Formula & Symmetry & System & Method & Remark & Result \\
\hline
sapphire (aluminum(III) oxide) & - & nearest-neighbor Cl$_{\mathrm{O}}$–Si$_{\mathrm{Al}}$ pair, minimum-energy configuration at every charge state & HSE06 & the pair may not be bound; not checked against measurements & relaxation volume ΔV$_{rel}$ of the +2 charge state, Fermi energy at the valence band edge 10.3 Å3; relaxation volume ΔV$_{rel}$ of the +2 charge state, Fermi energy at the conduction band edge 26.7 Å3; rate of change of the formation energy with equibiaxial tensile strain in (001), charge +2, Fermi level at the top of the valence band -85 meV/%; strain derivative of the defect formation energy for uniaxial stress along [100] (tensile strain positive), charge state +2, E$_{F}$ at the VBM, minimum over defect orientations -38 meV/%; upper limit over orientations of the formation energy vs. tensile strain slope, uniaxial stress along [100], charge +2, Fermi energy at the valence band edge -16 meV/% \\
monoclinic HfO2 & P21/c & Ba on Hf's site next to N on O's site, charge +2, spin 1/2, on the O site with 3 Hf at a mean 2.08 Å, about C1 symmetry, nucleus: Hf with 7 O at 2.06 to 2.23 Å and 1 N at 2.67 Å, 2.67 Å from the atom with the most spin & PBEsol on HSE06 geometries & - & spin-up minus spin-down electron count in the atom's Voronoi cell 0.020 electrons \\